Calculated properties

compound	symmetry	method	longitudinal speed of sound in a polycrystal [km/s]	transverse speed of sound in a polycrystal [km/s]	elastic Debye temperature [K]
SrNi3O4	Pm-3n	rigid-ion Morse (force field)	5.606	2.656	384.4